First-principles data

* rhenium hexachloride (ReCl6) (space group P-31m): TASK net magnetic moment μ 0.1 μB/atom
* CoFeVTi (space group F-43m), ε_biax = -1.6% in the (001) plane: PBEsol net magnetic moment μ 0.4 μB/atom
* Ga2Cu2Y (space group P4/nmm): r2SCAN-L (remark: doubtful) N(E) within ~0.2 eV of E_F 0.489 states/eV per atom
* Pd7CoB4 (space group Amm2): PBEsol volume per atom 11 Å³/atom